DFT results

| compound | space group | system | theory | volume [Å³ per atom] |
|---|---|---|---|---|
| Co4PdPt3 | No. 8 | - | PBEsol | 12.9 |
| Cd6ZnS2Se5 | No. 160 | (0001)-plane biaxial strain: -3.6% | Stillinger-Weber (force field) | 24.8 |